First-principles data

At the r²SCAN+rVV10 level, magnesium- and titanium-codoped wurtzite AlN, with 16.7% and 16.7% of cation sites occupied, respectively ((0001) film with ε_xx = ε_yy = 0% in the film plane, one Al₃₂Mg₈Ti₈N₄₈ SQS supercell, all dipoles reversed together via the layered hexagonal structure) (remark: not checked against measurements) shows a transition-state energy for polarization switching, relative to the initial polar state of 253.0 meV per formula unit, an energy difference between the reversed and initial states at fixed dopant positions of -1.3 meV per formula unit and a spontaneous polarisation along c, taken as half the switched charge of 124.4 μC/cm².

According to DFT (PBEsol), migration of the Ge_Ni–V_Ni pair in nickel (path: the lowest for long-range travel) (remark: the same calculation in RPBE missed its lab check) has a migration volume ΔV_m = ∂E_m/∂P of 1.7 Å³, a strain derivative of the migration barrier for biaxial strain in the (111) plane (tensile positive), minimum over orientations of -40 meV/%, a highest slope of migration energy vs. tensile biaxial strain in the (111) plane among hop orientations of -19 meV/%, a (∂E_m/∂ε)_min over orientations, uniaxial stress along [100], tension positive of -82 meV/% and a (∂E_m/∂ε)_max over orientations, uniaxial stress along [100], tension positive of 31 meV/%.